Q: What does HSE06 ΔSCF on r2SCAN+rVV10 geometries give for a surface O atom (bonded to 2 H and Hf; donating an H bond to O; 0.3 Å above the adsorbate-free surface's top heavy atom; one of 2 alike) beside intact adsorbed hexafluoroacetylacetone (enol) on hydroxylated (-111) surface of monoclinic HfO2 (2.3 terminal OH/nm², 2.3 bridging OH/nm², 2.3 H2O/nm²) (coverage 0.76 × 10¹⁴ cm⁻²) (remark: its lab check passed, but had no case like this; at best metastable, as a reacted form is lower; a bond of the surface opens)?
A: The O 1s BE (vs. E_vac of the adsorbate-free surface, one-point calibration to experiment) is 538.19 eV and the E_B(O 1s) − E_B(substrate O 1s) is 3.47 eV.

Q: What does PBEsol ΔSCF on r2SCAN+rVV10 geometries give for a surface O atom (bonded to H and Si, and to Zr of the adsorbate; donating an H bond to O; 0.1 Å above the adsorbate-free surface's top heavy atom) beside the adsorbed product of the step O-Zr(NMe2)3* + O3 → O-Zr(NMe2)2(NMeCH2-OOOH)* (earlier: Zr(NMe2)4 binds at O-H and loses NMe2 as HNMe2) on α-cristobalite SiO2(101) surface with 4.9 single silanol groups per nm² (coverage 0.61 × 10¹⁴ cm⁻²) (remark: its lab check passed, but had no case like this; the product may have lower forms)?
A: The O 1s BE (vs. E_vac of the adsorbate-free surface, one-point calibration to experiment) is 538.41 eV and the E_B(O 1s) − E_B(substrate O 1s) is 0.46 eV.

Task: estimate the PBEsol ΔSCF on r2SCAN+rVV10 geometries result for an O atom (in C5H7O2; bonded to C, and to Ti of the surface; one of 2 alike) of reacted acetylacetone (enol) (split into C5H7O2 (on Ti) and H (on O)) on pristine (110) facet of rutile-type TiO2 (coverage 0.87 × 10¹⁴ cm⁻²) (remark: other products may be lower).
Answer: O 1s BE (vs. E_vac of the adsorbate-free surface, one-point calibration to experiment) 537.47 eV and E_B(O 1s) − E_B(substrate O 1s) 1.36 eV

Q: What does RPBE ΔSCF on r2SCAN+rVV10 geometries give for an O atom (in CO; bonded to C) of the adsorbed product of the step Mo(CO)6 → Mo(CO)5* + CO* on clean Co(0001) (coverage 1.19 × 10¹⁴ cm⁻²) (remark: its lab check passed, but had no case like this; the product may have lower forms)?
A: The E_B(O 1s) (E_F = 0, calibrated to one experimental line) is 530.67 eV.

Task: estimate the PBEsol ΔSCF on r2SCAN+rVV10 geometries result for a surface O atom (bonded to 2 H and Al; donating an H bond to Cl, donating an H bond to O; level with the adsorbate-free surface's top heavy atom) beside intact adsorbed AlCl3 on AlN(0001), with OH on three in four of the top Al atoms and H2O on the rest (coverage 1.00 per nm²) (remark: its lab check passed, but had no case like this; the slab has an unscreened polarization field; the surface is metastable, as it has a lower form; the slab's own field lowers the top's lines by roughly 0.55 eV against the substrate's; a bond of the surface opens).
Answer: O 1s BE (vs. E_vac of the adsorbate-free surface, one-point calibration to experiment) 537.66 eV

Q: What does PBEsol ΔSCF on r2SCAN+rVV10 geometries give for an O atom (bonded to C and Si; one of 2 alike) of intact adsorbed Si(OEt)4 on beta-Si3N4 (0001) (clean surface) (coverage 0.67 × 10¹⁴ cm⁻²) (remark: its lab check passed, but had no case like this; the surface is metastable, as it has a lower form; partly dissociated, with a bond stretched by over 18%)?
A: The O 1s BE (vs. E_vac of the adsorbate-free surface, one-point calibration to experiment) is 537.89 eV.

Q: What does HSE06 ΔSCF on r2SCAN+rVV10 geometries give for a surface O atom (bonded to Zn and Ga, and to Ga of the adsorbate; 0.5 Å below the adsorbate-free surface's top heavy atom) beside intact adsorbed Ga(NMe2)3 on OH-terminated amorphous InGaZnO4 (6.9 OH nm⁻²) (coverage 0.86 × 10¹⁴ cm⁻²) (remark: its lab check passed, but had no case like this; one small patch, and a learned potential made the glass; the surface is metastable, as it has a lower form; a bond of the surface opens)?
A: The O 1s BE (vs. E_vac of the adsorbate-free surface, one-point calibration to experiment) is 535.03 eV and the E_B(O 1s) − E_B(substrate O 1s) is 0.49 eV.

Q: What does r2SCAN ΔSCF on r2SCAN+rVV10 geometries give for a surface O atom (bonded to 3 Zn; 2.7 Å below the adsorbate-free surface's top heavy atom) beside intact adsorbed SiMe3Cl on fluorinated wurtzite ZnO(10-10) (F coverage 11.9 nm⁻²) (coverage 0.75 × 10¹⁴ cm⁻²) (remark: its lab check passed, but had no case like this; the surface is metastable, as it has a lower form; at best metastable, as a reacted form is lower; a bond of the surface opens)?
A: The O 1s BE (vs. E_vac of the adsorbate-free surface, one-point calibration to experiment) is 536.51 eV, the E_B(O 1s) − E_B(substrate O 1s) is -0.66 eV, the initial-state term of ΔE_B(O 1s) relative to the substrate line is -0.91 eV and the core-hole screening contribution to the O 1s BE shift relative to the substrate signal is 0.25 eV.

Task: estimate the PBEsol ΔSCF on r2SCAN+rVV10 geometries result for an O atom (bonded to H and C; donating an H bond to O) of intact adsorbed acetic acid on OH-terminated amorphous Ta2O5 (4.7 OH nm⁻²) (coverage 0.79 × 10¹⁴ cm⁻²) (remark: its lab check passed, but had no case like this; one small patch, and a learned potential made the glass; the surface is metastable, as it has a lower form; at best metastable, as a reacted form is lower).
Answer: O 1s BE (vs. E_vac of the adsorbate-free surface, one-point calibration to experiment) 538.57 eV and E_B(O 1s) − E_B(substrate O 1s) 3.23 eV

Task: estimate the PBEsol ΔSCF on r2SCAN+rVV10 geometries result for an O atom (in C4H10AlO2; bonded to C and Al; one of 2 alike) of the adsorbed product of the step O-AlMe(OiPr)* + H2O2 → O-Al(OMe)(OiPr)* + H2O (earlier: AlMe2(OiPr) monomer binds at O-H and loses Me as CH4) on hydroxylated α-Al2O3(0001), with 15.3 bridging OH per nm² (coverage 0.73 per nm²) (remark: its lab check passed, but had no case like this; the product may have lower forms).
Answer: O 1s BE (vs. E_vac of the adsorbate-free surface, one-point calibration to experiment) 535.13 eV and E_B(O 1s) − E_B(substrate O 1s) 0.79 eV

Q: What does r2SCAN ΔSCF on r2SCAN+rVV10 geometries give for an O atom (in Cl2MoO2; bonded to Mo) of reacted MoO2Cl2 (turned into Cl2FMoO2 (with F from the slab, on F and Sn)) on fluorinated rutile SnO2(110), with 4.7 terminal F and 4.7 bridging F per nm² (coverage 0.78 per nm²) (remark: its lab check passed, but had no case like this; other products may be lower)?
A: The O 1s BE (vs. E_vac of the adsorbate-free surface, one-point calibration to experiment) is 537.87 eV, the E_B(O 1s) − E_B(substrate O 1s) is -0.78 eV, the initial-state term of ΔE_B(O 1s) relative to the substrate line is -0.68 eV and the core-hole screening contribution to the O 1s BE shift relative to the substrate signal is -0.10 eV.

Task: estimate the r2SCAN ΔSCF on r2SCAN+rVV10 geometries result for an O atom (bonded to Ru) of intact adsorbed RuO4 on clean Pd(111) (coverage 0.95 × 10¹⁴ cm⁻²) (remark: its lab check passed, but had no case like this; a charge-transfer final state, so the main line may lie higher).
Answer: E_B(O 1s) (E_F = 0, calibrated to one experimental line) 528.92 eV

Task: estimate the r2SCAN ΔSCF on r2SCAN+rVV10 geometries result for an O atom (bonded to 3 Pt of the surface) of the adsorbed product of the step OMe* → O* + CH3* (earlier: OMe is adsorbed alone) on clean Pt(111) (coverage 0.94 × 10¹⁴ cm⁻²) (remark: the program warned about the relaxation's electronic state; the product may have lower forms).
Answer: E_B(O 1s) (E_F = 0, calibrated to one experimental line) 529.84 eV

Task: estimate the RPBE ΔSCF on r2SCAN+rVV10 geometries result for an O atom (bonded to C and Sn) of intact adsorbed Sn(OMe)4 on clean Cu(111) (coverage 1.14 × 10¹⁴ cm⁻²) (remark: its lab check passed, but had no case like this; partly dissociated, with a bond stretched by over 18%; a charge-transfer final state, so the main line may lie higher).
Answer: E_B(O 1s) (E_F = 0, calibrated to one experimental line) 530.77 eV

Q: What does HSE06 ΔSCF on r2SCAN+rVV10 geometries give for a surface O atom (bonded to 3 Mg, and to W of the adsorbate; 0.4 Å above the adsorbate-free surface's top heavy atom) beside intact adsorbed WF6 on hydroxylated MgO(111), with 13.1 bridging OH per nm² (coverage 1.09 per nm²) (remark: its lab check passed, but had no case like this; at best metastable, as a reacted form is lower; a bond of the surface opens)?
A: The O 1s BE (vs. E_vac of the adsorbate-free surface, one-point calibration to experiment) is 533.75 eV and the E_B(O 1s) − E_B(substrate O 1s) is 1.66 eV.

Task: estimate the PBEsol ΔSCF on r2SCAN+rVV10 geometries result for an O atom (in CO; bonded to C) of the adsorbed product of the step Ni(CO)4 → Ni(CO)3* + CO* on clean Rh(111) (coverage 1.01 × 10¹⁴ cm⁻²) (remark: its lab check passed, but had no case like this; the product may have lower forms).
Answer: E_B(O 1s) (E_F = 0, calibrated to one experimental line) 530.43 eV